Relaxed structures from a DFT study of a neutral Te atom on As's site in clean GaAs(001)-β2(2×4)

They can include metastable forms and reference structures, such as a clean host or a free molecule. Learned potentials proposed many of the starting structures, and made any amorphous part.

A slab (As87Ga76H24Te, net moment 1 μB), relaxed in r2SCAN+rVV10 with the first 56 atoms held:
188
Lattice="15.9741 0 0 0 15.9741 0 0 0 27.5" pbc="T T F"
H 0.833 0 6
H 3.16 0 6
H 7.154 0 6
H 8.82 0 6
H 11.147 0 6
H 15.141 0 6
H 3.16 3.994 6
H 4.827 3.994 6
H 7.154 3.994 6
H 11.147 3.994 6
H 12.814 3.994 6
H 15.141 3.994 6
H 0.833 7.987 6
H 3.16 7.987 6
H 7.154 7.987 6
H 8.82 7.987 6
H 11.147 7.987 6
H 15.141 7.987 6
H 3.16 11.981 6
H 4.827 11.981 6
H 7.154 11.981 6
H 11.147 11.981 6
H 12.814 11.981 6
H 15.141 11.981 6
As 1.997 0 6.994
As 5.99 0 6.994
As 9.984 0 6.994
As 13.977 0 6.994
As 1.997 3.994 6.994
As 5.99 3.994 6.994
As 9.984 3.994 6.994
As 13.977 3.994 6.994
As 1.997 7.987 6.994
As 5.99 7.987 6.994
As 9.984 7.987 6.994
As 13.977 7.987 6.994
As 1.997 11.981 6.994
As 5.99 11.981 6.994
As 9.984 11.981 6.994
As 13.977 11.981 6.994
Ga 1.997 1.997 8.406
Ga 5.99 1.997 8.406
Ga 9.984 1.997 8.406
Ga 13.977 1.997 8.406
Ga 1.997 5.99 8.406
Ga 5.99 5.99 8.406
Ga 9.984 5.99 8.406
Ga 13.977 5.99 8.406
Ga 1.997 9.984 8.406
Ga 5.99 9.984 8.406
Ga 9.984 9.984 8.406
Ga 13.977 9.984 8.406
Ga 1.997 13.977 8.406
Ga 5.99 13.977 8.406
Ga 9.984 13.977 8.406
Ga 13.977 13.977 8.406
As 0.02 2.018 9.821
As 4.007 1.955 9.827
As 8.014 2.022 9.83
As 12 1.951 9.823
As 0.02 5.966 9.812
As 4.015 6.034 9.808
As 8.004 5.96 9.809
As 11.999 6.037 9.812
As 4.008 9.944 9.828
As 12.001 9.941 9.823
As 0.02 10.009 9.823
As 8.014 10.013 9.83
As 8.005 13.945 9.81
As 0.02 13.951 9.812
As 4.015 14.02 9.807
As 11.999 14.023 9.813
Ga 0.105 3.997 11.235
Ga 4.036 4.007 11.18
Ga 8.102 4.006 11.25
Ga 12.037 4 11.171
Ga 0.05 7.982 11.224
Ga 8.045 7.973 11.214
Ga 0.102 11.986 11.242
Ga 4.037 11.997 11.183
Ga 12.035 11.988 11.178
Ga 0.048 15.964 11.224
Ga 8.049 15.957 11.217
Ga 4.093 7.974 11.281
Ga 12.093 7.982 11.286
Ga 8.105 11.993 11.257
Ga 4.091 15.96 11.28
Ga 12.088 15.967 11.29
As 2.077 4.024 12.641
As 6.051 3.989 12.581
As 10.093 4.025 12.643
As 14.044 4.007 12.578
As 2.078 12.014 12.644
As 6.052 11.985 12.586
As 14.04 12.005 12.586
As 2.06 7.955 12.655
As 6.085 7.985 12.683
As 10.05 7.956 12.651
As 14.071 7.975 12.706
As 10.094 12.011 12.654
As 2.059 15.938 12.654
As 10.048 15.937 12.66
As 6.083 15.967 12.678
As 14.069 15.953 12.704
Ga 2.096 2.009 13.991
Ga 6.061 2.028 14.036
Ga 10.031 2.011 13.995
Ga 14.054 2.046 14.02
Ga 6.061 5.945 14.033
Ga 2.102 10.001 13.995
Ga 6.061 10.025 14.04
Ga 10.037 9.99 14.003
Ga 14.052 10.045 14.026
Ga 6.069 13.939 14.047
Ga 14.066 5.931 14.08
Ga 2.009 5.97 14.129
Ga 10.125 5.977 14.124
Ga 14.048 13.925 14.104
Ga 2.006 13.958 14.137
Ga 10.122 13.957 14.149
As 0.119 2.046 15.371
As 4.066 2.039 15.436
As 12.014 2.036 15.369
As 8.057 2.052 15.435
As 0.122 10.043 15.37
As 4.07 10.031 15.446
As 12.014 10.047 15.389
As 8.06 10.065 15.443
As 4.067 5.933 15.455
As 8.064 5.914 15.452
As 4.067 13.916 15.459
As 8.062 13.896 15.469
As 12.136 5.947 15.588
As 0.01 5.953 15.603
As 0.005 13.942 15.609
As 12.126 13.941 15.62
Ga 7.951 7.995 16.684
Ga 4.055 15.969 16.749
Ga 8.074 15.968 16.732
Ga 12.301 0.122 16.831
Ga 15.809 0.122 16.825
Ga 4.044 7.984 16.753
Ga 12.429 8.094 16.76
Ga 15.835 8.113 16.816
Ga 12.237 3.867 16.976
Ga 15.898 3.871 16.984
Ga 4.11 3.98 16.955
Ga 7.998 3.977 16.973
Ga 12.171 11.871 17.041
Ga 15.891 11.863 16.993
Ga 4.124 11.97 16.974
Ga 8.032 11.967 17.025
As 1.966 0.007 18.097
As 10.163 0.026 18.078
As 1.966 8.002 18.099
As 6.035 7.984 18.117
As 6.068 15.966 18.08
Te 10.153 8.056 18.224
As 14.057 0.708 18.438
As 10.049 3.946 18.4
As 2.077 3.972 18.398
As 14.089 8.696 18.44
As 2.079 11.963 18.403
As 14.06 3.233 18.504
As 6.05 3.97 18.511
As 14.056 11.219 18.508
As 10.042 11.949 18.463
As 6.062 11.957 18.529
Ga 2.642 6.122 19.443
Ga 2.664 14.11 19.446
Ga 9.492 14.12 19.41
Ga 2.68 1.846 19.474
Ga 9.439 1.832 19.473
Ga 2.658 9.842 19.495
Ga 9.354 5.96 19.584
Ga 6.063 1.762 19.748
Ga 6.027 6.173 19.748
Ga 6.073 14.175 19.734
Ga 6.082 9.761 19.783
Ga 9.907 10.012 20.13
As 4.121 14.701 21.239
As 8.035 14.696 21.216
As 4.124 1.234 21.265
As 8.002 1.227 21.266
As 4.079 6.709 21.25
As 7.922 6.699 21.335
As 4.1 9.218 21.273
As 7.904 9.188 21.367

A slab (As87Ga76H24Te, net moment 1 μB), relaxed in r2SCAN+rVV10 with the first 56 atoms held:
188
Lattice="15.9741 0 0 0 15.9741 0 0 0 27.5" pbc="T T F"
H 0.833 0 6
H 3.16 0 6
H 7.154 0 6
H 8.82 0 6
H 11.147 0 6
H 15.141 0 6
H 3.16 3.994 6
H 4.827 3.994 6
H 7.154 3.994 6
H 11.147 3.994 6
H 12.814 3.994 6
H 15.141 3.994 6
H 0.833 7.987 6
H 3.16 7.987 6
H 7.154 7.987 6
H 8.82 7.987 6
H 11.147 7.987 6
H 15.141 7.987 6
H 3.16 11.981 6
H 4.827 11.981 6
H 7.154 11.981 6
H 11.147 11.981 6
H 12.814 11.981 6
H 15.141 11.981 6
As 1.997 0 6.994
As 5.99 0 6.994
As 9.984 0 6.994
As 13.977 0 6.994
As 1.997 3.994 6.994
As 5.99 3.994 6.994
As 9.984 3.994 6.994
As 13.977 3.994 6.994
As 1.997 7.987 6.994
As 5.99 7.987 6.994
As 9.984 7.987 6.994
As 13.977 7.987 6.994
As 1.997 11.981 6.994
As 5.99 11.981 6.994
As 9.984 11.981 6.994
As 13.977 11.981 6.994
Ga 1.997 1.997 8.406
Ga 5.99 1.997 8.406
Ga 9.984 1.997 8.406
Ga 13.977 1.997 8.406
Ga 1.997 5.99 8.406
Ga 5.99 5.99 8.406
Ga 9.984 5.99 8.406
Ga 13.977 5.99 8.406
Ga 1.997 9.984 8.406
Ga 5.99 9.984 8.406
Ga 9.984 9.984 8.406
Ga 13.977 9.984 8.406
Ga 1.997 13.977 8.406
Ga 5.99 13.977 8.406
Ga 9.984 13.977 8.406
Ga 13.977 13.977 8.406
As 0.019 2.024 9.823
As 4.008 1.959 9.829
As 8.013 2.026 9.83
As 12.001 1.957 9.823
As 0.02 5.964 9.812
As 4.015 6.033 9.809
As 8.004 5.96 9.809
As 12 6.037 9.812
As 4.008 9.942 9.83
As 12.001 9.938 9.822
As 0.019 10.007 9.822
As 8.013 10.009 9.831
As 0.019 13.949 9.81
As 8.004 13.944 9.808
As 4.016 14.018 9.808
As 12 14.022 9.811
Ga 0.101 4 11.246
Ga 4.029 4.011 11.188
Ga 12.044 4.004 11.178
Ga 0.047 7.979 11.223
Ga 8.046 7.969 11.218
Ga 0.101 11.984 11.242
Ga 4.037 11.994 11.185
Ga 12.039 11.986 11.173
Ga 0.045 15.966 11.215
Ga 8.049 15.958 11.209
Ga 8.105 4.009 11.254
Ga 4.088 7.972 11.284
Ga 12.097 7.981 11.287
Ga 8.101 11.992 11.254
Ga 4.091 15.961 11.276
Ga 12.096 15.97 11.281
As 6.052 3.996 12.588
As 10.095 4.031 12.648
As 14.043 4.019 12.597
As 10.054 7.959 12.65
As 2.077 12.009 12.643
As 6.053 11.975 12.59
As 10.093 12.011 12.643
As 14.04 11.993 12.586
As 2.055 15.936 12.642
As 10.053 15.938 12.644
As 2.074 4.031 12.654
As 2.054 7.957 12.655
As 6.082 7.98 12.686
As 14.074 7.962 12.708
As 6.087 15.97 12.674
As 14.072 15.962 12.7
Ga 2.082 2 13.984
Ga 6.059 2.032 14.031
Ga 10.048 2.005 13.981
Ga 14.059 2.05 14.029
Ga 6.052 5.947 14.047
Ga 2.097 9.999 14.003
Ga 10.035 9.998 13.998
Ga 14.058 10.027 14.026
Ga 6.063 13.94 14.034
Ga 14.071 5.939 14.12
Ga 1.981 5.985 14.143
Ga 10.145 5.985 14.129
Ga 6.055 10.013 14.05
Ga 14.052 13.926 14.083
Ga 2.001 13.958 14.125
Ga 10.13 13.961 14.126
As 4.06 2.022 15.425
As 8.069 2.034 15.425
As 12.013 2.036 15.377
As 0.12 2.056 15.383
As 8.073 5.961 15.446
As 0.119 10.026 15.377
As 8.061 10.037 15.44
As 12.016 10.016 15.372
As 4.065 13.92 15.447
As 8.067 13.918 15.446
As 4.049 5.962 15.462
As 4.064 10.009 15.453
As 0.009 5.958 15.65
As 12.132 5.963 15.622
As 0.001 13.939 15.592
As 12.127 13.948 15.598
Ga 8.087 15.966 16.749
Ga 12.31 0.116 16.828
Ga 15.802 0.115 16.809
Ga 4.012 7.983 16.818
Ga 8.084 8.002 16.775
Ga 12.321 8.113 16.845
Ga 4.033 15.962 16.753
Ga 3.9 3.985 16.889
Ga 8.178 3.994 16.881
Ga 15.862 8.129 16.879
Ga 4.107 11.967 16.946
Ga 12.242 3.868 16.986
Ga 15.938 3.859 17.039
Ga 12.228 11.858 16.967
Ga 15.892 11.862 16.973
Ga 8.019 11.978 16.956
As 10.171 0.009 18.1
As 6.064 8.037 18.102
As 10.176 8.007 18.108
As 6.063 15.942 18.075
As 1.948 15.957 18.094
As 1.971 7.952 18.178
As 14.06 0.692 18.437
As 2.069 11.959 18.378
As 10.066 11.969 18.38
As 14.057 3.217 18.511
As 2.056 4.016 18.494
As 10.084 3.992 18.451
As 14.064 8.711 18.453
As 14.055 11.237 18.496
As 6.066 11.976 18.484
Te 6.051 4.01 18.58
Ga 2.654 1.841 19.434
Ga 2.648 14.083 19.427
Ga 9.481 14.099 19.436
Ga 9.447 1.839 19.48
Ga 9.494 6.164 19.498
Ga 2.68 9.847 19.463
Ga 9.468 9.86 19.472
Ga 6.062 14.148 19.725
Ga 6.069 9.819 19.767
Ga 6.052 1.579 19.882
Ga 2.201 6.181 19.901
Ga 6.023 6.45 19.933
As 8.023 14.649 21.239
As 4.101 14.651 21.23
As 4.048 1.181 21.28
As 8.048 1.18 21.31
As 8.076 6.793 21.315
As 8.034 9.301 21.281
As 4.128 9.353 21.291
As 4.092 6.854 21.384

A slab (As87Ga76H24Te, net moment 1 μB), relaxed in r2SCAN+rVV10 with the first 56 atoms held:
188
Lattice="15.9741 0 0 0 15.9741 0 0 0 27.5" pbc="T T F"
H 0.833 0 6
H 3.16 0 6
H 7.154 0 6
H 8.82 0 6
H 11.147 0 6
H 15.141 0 6
H 3.16 3.994 6
H 4.827 3.994 6
H 7.154 3.994 6
H 11.147 3.994 6
H 12.814 3.994 6
H 15.141 3.994 6
H 0.833 7.987 6
H 3.16 7.987 6
H 7.154 7.987 6
H 8.82 7.987 6
H 11.147 7.987 6
H 15.141 7.987 6
H 3.16 11.981 6
H 4.827 11.981 6
H 7.154 11.981 6
H 11.147 11.981 6
H 12.814 11.981 6
H 15.141 11.981 6
As 1.997 0 6.994
As 5.99 0 6.994
As 9.984 0 6.994
As 13.977 0 6.994
As 1.997 3.994 6.994
As 5.99 3.994 6.994
As 9.984 3.994 6.994
As 13.977 3.994 6.994
As 1.997 7.987 6.994
As 5.99 7.987 6.994
As 9.984 7.987 6.994
As 13.977 7.987 6.994
As 1.997 11.981 6.994
As 5.99 11.981 6.994
As 9.984 11.981 6.994
As 13.977 11.981 6.994
Ga 1.997 1.997 8.406
Ga 5.99 1.997 8.406
Ga 9.984 1.997 8.406
Ga 13.977 1.997 8.406
Ga 1.997 5.99 8.406
Ga 5.99 5.99 8.406
Ga 9.984 5.99 8.406
Ga 13.977 5.99 8.406
Ga 1.997 9.984 8.406
Ga 5.99 9.984 8.406
Ga 9.984 9.984 8.406
Ga 13.977 9.984 8.406
Ga 1.997 13.977 8.406
Ga 5.99 13.977 8.406
Ga 9.984 13.977 8.406
Ga 13.977 13.977 8.406
As 0.019 2.024 9.823
As 4.008 1.958 9.829
As 8.014 2.026 9.83
As 12.001 1.955 9.823
As 0.02 5.964 9.812
As 4.016 6.033 9.809
As 8.004 5.96 9.809
As 12 6.036 9.812
As 4.008 9.942 9.83
As 12.002 9.94 9.822
As 0.019 10.007 9.822
As 8.013 10.01 9.831
As 8.004 13.945 9.808
As 0.019 13.95 9.811
As 4.015 14.017 9.807
As 12 14.021 9.81
Ga 0.096 4.002 11.246
Ga 4.035 4.01 11.185
Ga 12.038 4.002 11.178
Ga 0.042 7.979 11.222
Ga 8.052 7.97 11.218
Ga 0.1 11.984 11.242
Ga 4.039 11.994 11.187
Ga 12.038 11.986 11.175
Ga 0.043 15.968 11.217
Ga 8.05 15.958 11.21
Ga 8.11 4.008 11.255
Ga 4.095 7.972 11.283
Ga 12.092 7.982 11.286
Ga 8.103 11.993 11.254
Ga 4.09 15.959 11.275
Ga 12.094 15.967 11.281
As 2.076 4.03 12.646
As 6.056 3.995 12.587
As 14.038 4.018 12.596
As 2.056 7.961 12.648
As 2.076 12.013 12.644
As 6.054 11.975 12.589
As 10.094 12.009 12.644
As 14.04 11.994 12.587
As 2.054 15.938 12.645
As 10.054 15.935 12.644
As 10.096 4.029 12.653
As 6.088 7.98 12.686
As 10.055 7.957 12.654
As 14.069 7.963 12.707
As 6.083 15.969 12.673
As 14.071 15.961 12.701
Ga 2.083 2.005 13.982
Ga 6.072 2.031 14.031
Ga 10.049 1.999 13.985
Ga 14.044 2.05 14.029
Ga 6.081 5.946 14.046
Ga 2.096 9.999 13.998
Ga 6.076 10.014 14.05
Ga 10.034 9.998 14.003
Ga 14.044 10.027 14.026
Ga 6.068 13.94 14.034
Ga 14.034 5.939 14.117
Ga 1.989 5.985 14.126
Ga 10.15 5.984 14.141
Ga 14.053 13.926 14.087
Ga 2 13.962 14.129
Ga 10.132 13.958 14.127
As 4.063 2.024 15.424
As 8.071 2.033 15.425
As 12.012 2.041 15.385
As 0.118 2.051 15.376
As 4.061 5.971 15.444
As 0.115 10.032 15.371
As 4.07 10.029 15.44
As 12.012 10.009 15.379
As 4.065 13.929 15.447
As 8.068 13.91 15.447
As 8.084 5.951 15.462
As 8.066 10.018 15.452
As 0.002 5.958 15.614
As 12.122 5.962 15.646
As 0.003 13.943 15.604
As 12.132 13.944 15.598
Ga 8.1 15.962 16.741
Ga 12.307 0.113 16.823
Ga 15.798 0.123 16.821
Ga 4.053 8.003 16.783
Ga 8.125 7.982 16.808
Ga 15.789 8.114 16.83
Ga 4.046 15.968 16.761
Ga 3.959 3.995 16.869
Ga 8.239 3.986 16.9
Ga 12.243 8.121 16.888
Ga 4.115 11.979 16.947
Ga 12.167 3.858 17.03
Ga 15.869 3.875 16.992
Ga 12.217 11.854 16.967
Ga 15.879 11.859 16.979
Ga 8.028 11.966 16.954
As 1.958 0.011 18.104
As 1.955 8.01 18.106
As 6.077 8.037 18.101
As 6.076 15.942 18.075
As 10.18 15.957 18.092
As 10.157 7.946 18.18
As 14.055 0.704 18.441
As 2.058 3.992 18.444
As 14.051 8.697 18.449
As 2.073 11.971 18.378
As 10.068 11.957 18.381
As 14.047 3.23 18.508
As 10.082 4.02 18.501
As 14.048 11.223 18.498
As 6.065 11.976 18.484
Te 6.082 4.011 18.579
Ga 9.481 1.843 19.433
Ga 2.656 14.101 19.436
Ga 9.485 14.083 19.427
Ga 2.691 1.841 19.479
Ga 2.656 6.165 19.483
Ga 9.455 9.844 19.462
Ga 2.667 9.861 19.471
Ga 6.074 14.149 19.725
Ga 6.067 9.819 19.767
Ga 6.086 1.579 19.882
Ga 9.955 6.186 19.92
Ga 6.12 6.45 19.932
As 4.114 14.651 21.239
As 8.034 14.65 21.232
As 4.09 1.182 21.309
As 8.09 1.181 21.281
As 4.06 6.793 21.31
As 4.101 9.3 21.279
As 8.007 9.352 21.293
As 8.046 6.855 21.386

A slab (As87Ga76H24Te, net moment 1 μB), relaxed in r2SCAN+rVV10 with the first 56 atoms held:
188
Lattice="15.9741 0 0 0 15.9741 0 0 0 27.5" pbc="T T F"
H 0.833 0 6
H 3.16 0 6
H 7.154 0 6
H 8.82 0 6
H 11.147 0 6
H 15.141 0 6
H 3.16 3.994 6
H 4.827 3.994 6
H 7.154 3.994 6
H 11.147 3.994 6
H 12.814 3.994 6
H 15.141 3.994 6
H 0.833 7.987 6
H 3.16 7.987 6
H 7.154 7.987 6
H 8.82 7.987 6
H 11.147 7.987 6
H 15.141 7.987 6
H 3.16 11.981 6
H 4.827 11.981 6
H 7.154 11.981 6
H 11.147 11.981 6
H 12.814 11.981 6
H 15.141 11.981 6
As 1.997 0 6.994
As 5.99 0 6.994
As 9.984 0 6.994
As 13.977 0 6.994
As 1.997 3.994 6.994
As 5.99 3.994 6.994
As 9.984 3.994 6.994
As 13.977 3.994 6.994
As 1.997 7.987 6.994
As 5.99 7.987 6.994
As 9.984 7.987 6.994
As 13.977 7.987 6.994
As 1.997 11.981 6.994
As 5.99 11.981 6.994
As 9.984 11.981 6.994
As 13.977 11.981 6.994
Ga 1.997 1.997 8.406
Ga 5.99 1.997 8.406
Ga 9.984 1.997 8.406
Ga 13.977 1.997 8.406
Ga 1.997 5.99 8.406
Ga 5.99 5.99 8.406
Ga 9.984 5.99 8.406
Ga 13.977 5.99 8.406
Ga 1.997 9.984 8.406
Ga 5.99 9.984 8.406
Ga 9.984 9.984 8.406
Ga 13.977 9.984 8.406
Ga 1.997 13.977 8.406
Ga 5.99 13.977 8.406
Ga 9.984 13.977 8.406
Ga 13.977 13.977 8.406
As 0.019 2.024 9.823
As 4.008 1.959 9.828
As 8.014 2.026 9.83
As 12.001 1.954 9.823
As 0.02 5.965 9.812
As 4.016 6.033 9.808
As 8.004 5.961 9.809
As 11.999 6.037 9.813
As 4.007 9.942 9.828
As 12 9.938 9.824
As 0.02 10.007 9.822
As 8.014 10.009 9.831
As 0.02 13.949 9.811
As 8.005 13.946 9.809
As 4.015 14.018 9.807
As 11.998 14.022 9.812
Ga 0.102 4.002 11.245
Ga 4.039 4.01 11.187
Ga 12.04 4.002 11.175
Ga 0.051 7.979 11.222
Ga 8.05 7.97 11.219
Ga 0.098 11.983 11.242
Ga 4.036 11.993 11.183
Ga 12.036 11.986 11.175
Ga 0.054 15.967 11.214
Ga 8.048 15.959 11.211
Ga 8.1 4.009 11.254
Ga 4.092 7.973 11.281
Ga 12.087 7.98 11.291
Ga 8.102 11.993 11.254
Ga 4.092 15.96 11.274
Ga 12.089 15.969 11.285
As 2.078 4.031 12.647
As 6.055 3.995 12.594
As 10.094 4.031 12.646
As 14.04 4.019 12.593
As 2.074 12.011 12.642
As 6.052 11.974 12.585
As 10.093 12.009 12.647
As 14.037 11.992 12.589
As 2.061 15.945 12.648
As 2.059 7.954 12.655
As 6.084 7.983 12.681
As 10.049 7.952 12.664
As 14.072 7.972 12.7
As 10.048 15.943 12.654
As 14.077 15.949 12.691
As 6.083 15.969 12.673
Ga 2.107 2.013 13.991
Ga 6.063 2.025 14.038
Ga 10.027 2.017 13.989
Ga 14.067 2.037 14.005
Ga 6.065 5.956 14.046
Ga 2.093 9.998 13.996
Ga 6.067 10.014 14.047
Ga 10.028 9.998 14.007
Ga 14.044 10.029 14.033
Ga 6.059 13.936 14.028
Ga 2.009 5.976 14.14
Ga 10.13 5.969 14.146
Ga 14.054 5.951 14.102
Ga 14.055 13.922 14.089
Ga 2.003 13.962 14.123
Ga 10.125 13.959 14.13
As 0.128 2.045 15.365
As 8.06 2.046 15.445
As 12.022 2.009 15.352
As 4.074 2.055 15.447
As 0.114 10.033 15.374
As 4.064 10.03 15.437
As 12.007 10.009 15.384
As 4.061 13.928 15.444
As 8.058 13.904 15.441
As 4.07 5.94 15.467
As 8.065 5.94 15.468
As 8.059 10.02 15.451
As 0.008 5.961 15.612
As 12.131 5.995 15.624
As 0.007 13.939 15.6
As 12.13 13.944 15.6
Ga 4.052 0.003 16.742
Ga 8.062 15.956 16.731
Ga 12.323 0.111 16.831
Ga 15.818 0.118 16.812
Ga 4.055 7.993 16.763
Ga 8.087 7.98 16.797
Ga 15.797 8.116 16.836
Ga 12.355 3.863 16.884
Ga 7.907 3.993 16.944
Ga 12.244 8.137 16.917
Ga 4.104 11.978 16.944
Ga 15.934 3.871 16.981
Ga 4.123 3.996 16.981
Ga 12.214 11.856 16.973
Ga 15.888 11.86 16.986
Ga 8.005 11.966 16.956
As 1.966 0.015 18.092
As 6.062 -0.001 18.083
As 1.959 8.002 18.096
As 6.061 8.005 18.102
As 10.163 15.905 18.07
As 10.129 7.967 18.174
As 14.073 0.704 18.435
As 2.088 3.991 18.411
As 2.073 11.967 18.393
As 10.051 11.955 18.382
As 14.089 3.228 18.488
As 14.06 8.71 18.462
As 14.047 11.236 18.503
As 6.044 11.976 18.485
As 6.052 4.008 18.563
Te 10.072 4.021 18.55
Ga 2.652 14.112 19.438
Ga 9.447 14.061 19.439
Ga 9.427 1.659 19.521
Ga 2.674 1.856 19.47
Ga 2.644 6.145 19.471
Ga 2.666 9.843 19.475
Ga 9.415 9.86 19.463
Ga 6.04 14.168 19.715
Ga 6.06 1.767 19.753
Ga 6.103 6.254 19.787
Ga 6.036 9.796 19.753
Ga 9.95 6.424 20.117
As 7.986 14.634 21.238
As 4.105 14.701 21.234
As 4.116 1.234 21.261
As 7.97 1.164 21.308
As 4.097 6.733 21.257
As 4.099 9.241 21.273
As 7.959 9.372 21.294
As 7.897 6.881 21.405

A slab (As87Ga76H24Te, net moment 1 μB), relaxed in r2SCAN+rVV10 with the first 56 atoms held:
188
Lattice="15.9741 0 0 0 15.9741 0 0 0 27.5" pbc="T T F"
H 0.833 0 6
H 3.16 0 6
H 7.154 0 6
H 8.82 0 6
H 11.147 0 6
H 15.141 0 6
H 3.16 3.994 6
H 4.827 3.994 6
H 7.154 3.994 6
H 11.147 3.994 6
H 12.814 3.994 6
H 15.141 3.994 6
H 0.833 7.987 6
H 3.16 7.987 6
H 7.154 7.987 6
H 8.82 7.987 6
H 11.147 7.987 6
H 15.141 7.987 6
H 3.16 11.981 6
H 4.827 11.981 6
H 7.154 11.981 6
H 11.147 11.981 6
H 12.814 11.981 6
H 15.141 11.981 6
As 1.997 0 6.994
As 5.99 0 6.994
As 9.984 0 6.994
As 13.977 0 6.994
As 1.997 3.994 6.994
As 5.99 3.994 6.994
As 9.984 3.994 6.994
As 13.977 3.994 6.994
As 1.997 7.987 6.994
As 5.99 7.987 6.994
As 9.984 7.987 6.994
As 13.977 7.987 6.994
As 1.997 11.981 6.994
As 5.99 11.981 6.994
As 9.984 11.981 6.994
As 13.977 11.981 6.994
Ga 1.997 1.997 8.406
Ga 5.99 1.997 8.406
Ga 9.984 1.997 8.406
Ga 13.977 1.997 8.406
Ga 1.997 5.99 8.406
Ga 5.99 5.99 8.406
Ga 9.984 5.99 8.406
Ga 13.977 5.99 8.406
Ga 1.997 9.984 8.406
Ga 5.99 9.984 8.406
Ga 9.984 9.984 8.406
Ga 13.977 9.984 8.406
Ga 1.997 13.977 8.406
Ga 5.99 13.977 8.406
Ga 9.984 13.977 8.406
Ga 13.977 13.977 8.406
As 0.02 2.02 9.822
As 4.008 1.957 9.829
As 8.014 2.023 9.83
As 12.001 1.952 9.824
As 0.02 5.96 9.812
As 4.015 6.031 9.808
As 8.004 5.958 9.809
As 11.999 6.035 9.812
As 4.007 9.945 9.828
As 12 9.941 9.823
As 0.02 10.009 9.821
As 8.014 10.013 9.83
As 8.005 13.949 9.81
As 0.02 13.951 9.811
As 4.015 14.021 9.807
As 11.999 14.025 9.812
Ga 0.101 3.995 11.245
Ga 4.039 4.007 11.187
Ga 12.041 4 11.174
Ga 0.053 7.978 11.215
Ga 8.047 7.971 11.212
Ga 0.099 11.987 11.242
Ga 4.036 11.998 11.184
Ga 12.036 11.989 11.175
Ga 0.052 15.966 11.221
Ga 8.051 15.96 11.219
Ga 8.1 4.005 11.253
Ga 4.09 7.974 11.275
Ga 12.089 7.98 11.285
Ga 8.102 11.996 11.254
Ga 4.093 15.961 11.28
Ga 12.087 15.969 11.29
As 2.078 4.023 12.646
As 6.055 3.992 12.593
As 10.094 4.023 12.644
As 14.039 4.005 12.594
As 2.075 12.014 12.642
As 6.052 11.988 12.586
As 10.093 12.018 12.647
As 14.038 12.003 12.588
As 2.059 7.95 12.651
As 6.082 7.986 12.673
As 10.048 7.953 12.654
As 14.076 7.973 12.692
As 2.061 15.941 12.653
As 10.05 15.944 12.664
As 14.074 15.949 12.698
As 6.085 15.972 12.681
Ga 2.104 2.008 13.998
Ga 6.065 2.027 14.047
Ga 10.036 2.018 14.005
Ga 14.054 2.03 14.026
Ga 6.061 5.958 14.037
Ga 2.093 9.995 13.987
Ga 6.057 10.021 14.029
Ga 10.031 9.999 13.991
Ga 14.054 10.034 14.017
Ga 6.07 13.944 14.047
Ga 14.067 5.945 14.082
Ga 2.011 5.97 14.134
Ga 10.121 5.968 14.128
Ga 14.047 13.926 14.103
Ga 2.004 13.96 14.132
Ga 10.124 13.961 14.146
As 0.123 2.038 15.372
As 12.016 1.991 15.386
As 0.117 10.034 15.369
As 4.062 10.029 15.429
As 12.014 10.018 15.365
As 8.053 10.054 15.425
As 4.072 2.043 15.451
As 8.062 2.044 15.453
As 4.07 5.928 15.463
As 8.062 5.938 15.459
As 4.064 13.927 15.452
As 8.066 13.938 15.468
As 0.011 5.951 15.606
As 12.135 5.978 15.589
As 0.004 13.94 15.606
As 12.124 13.953 15.618
Ga 4.05 7.987 16.743
Ga 8.057 8.009 16.73
Ga 8.091 0.013 16.799
Ga 15.804 0.116 16.83
Ga 12.322 8.114 16.834
Ga 15.811 8.108 16.82
Ga 4.056 15.972 16.762
Ga 12.251 0.096 16.909
Ga 12.363 3.876 16.886
Ga 7.904 3.987 16.942
Ga 4.105 11.972 16.945
Ga 15.929 3.865 16.985
Ga 4.121 3.981 16.981
Ga 12.212 11.855 16.97
Ga 15.89 11.859 16.984
Ga 8.006 11.985 16.957
As 1.962 0.013 18.097
As 1.963 8 18.093
As 6.059 7.994 18.084
As 10.156 8.087 18.069
As 6.063 15.963 18.1
As 10.135 0.055 18.175
As 2.087 3.971 18.413
As 14.066 8.697 18.444
As 2.074 11.968 18.393
As 10.053 11.983 18.381
As 14.065 0.705 18.454
As 14.085 3.23 18.499
As 14.047 11.222 18.495
As 6.045 11.967 18.485
As 6.051 3.963 18.561
Te 10.068 3.953 18.552
Ga 2.654 6.128 19.442
Ga 2.65 14.115 19.446
Ga 9.44 14.106 19.432
Ga 2.667 1.839 19.499
Ga 9.44 6.332 19.501
Ga 2.669 9.845 19.468
Ga 9.428 9.902 19.468
Ga 6.057 6.208 19.736
Ga 6.04 9.783 19.733
Ga 6.04 14.156 19.735
Ga 6.107 1.723 19.801
Ga 9.94 1.578 20.13
As 4.107 6.724 21.239
As 4.095 14.691 21.249
As 4.109 1.224 21.28
As 7.973 6.8 21.292
As 4.112 9.232 21.259
As 7.976 9.304 21.263
As 7.974 14.571 21.264
As 7.896 1.086 21.417
